Computed values

Q: What does LDA on r²SCAN+rVV10 geometries give for a vacancy of O at the head-to-tail 90° domain wall on (011) in polar orthorhombic (Pca21) HfO2 (a twin that exchanges b and c, by the operation (a,c,b), charge 0, defect at (0.25, 0.75, 0.25) of the non-polar parent's cell, O site 3-fold in one domain and 4-fold in the other, one defect per 74 Å² of wall, wall moving with oxygen staying in its cation tetrahedron) (remark: not checked against measurements; the wall slides freely from some places)?
A: The overall DW propagation barrier across the defect site (easier direction) is 0.319 eV and the overall migration barrier of the domain wall past the defect in the harder direction is 0.562 eV.